* a-SiO2 with an OH site density of 4.1 sites/nm², tris(cyclopentadienyl)lanthanum adsorbed on a full inhibitor layer of (dimethylamino)trimethylsilane (bound by SiMe3(NMe2) + H* → SiC3H9* + C2H7N; 2.8 per nm²), less one molecule per cell,, in-plane cell area 1.45 nm²: HSE06-D3(BJ)//r²SCAN+rVV10 (remark: not checked against measurements; one patch of a glass that a learned potential made; the slab has a lower form) molecular adsorption energy, E(surface + molecule) − E(surface) − E(molecule) -1.04 eV
* a-HfO2 with an OH site density of 6.7 sites/nm², tetrakis(dimethylamido)hafnium adsorbed on a full inhibitor layer of phenylphosphonic acid (bound by PhPO3H2 + OH* → PC6H5O3* + H* + H2O; 3.3 per nm²), in-plane cell area 1.19 nm²: optB88-vdW//r²SCAN+rVV10 (remark: not checked against measurements; one patch of a glass that a learned potential made) molecular adsorption energy, E(surface + molecule) − E(surface) − E(molecule) -1.29 eV
* clean TiN(100) surface, MoCl5 adsorbed on a full inhibitor layer of benzaldehyde (bound by benzaldehyde → benzaldehyde*; 2.2 per nm²), less one molecule per cell,, in-plane cell area 1.78 nm²: rev-vdW-DF2//r²SCAN+rVV10 (remark: not checked against measurements; its electronic state is in doubt; the inhibitors move aside, over an unknown barrier) molecular adsorption energy, E(surface + molecule) − E(surface) − E(molecule) -5.00 eV
* clean Ru(0001) surface, bis(cyclopentadienyl)dimethylhafnium adsorbed on a full inhibitor layer of trimethoxy(propyl)silane (bound by Si(nPr)(OMe)3 → SiC6H15O3* + ½ H2; 1.9 per nm²), less one molecule per cell,, in-plane cell area 1.57 nm²: r²SCAN+rVV10 (remark: not checked against measurements) molecular adsorption energy, E(surface + molecule) − E(surface) − E(molecule) -1.61 eV
* clean W(110) surface, bis(tert-butylimido)bis(dimethylamido)molybdenum adsorbed on a full inhibitor layer of butanethiol (bound by BuSH → C4H9S* + ½ H2; 6.1 per nm²), less one molecule per cell,, in-plane cell area 1.48 nm²: rev-vdW-DF2//r²SCAN+rVV10 (remark: not checked against measurements; the reference layer relaxed to a lower form) molecular adsorption energy, E(surface + molecule) − E(surface) − E(molecule) -0.67 eV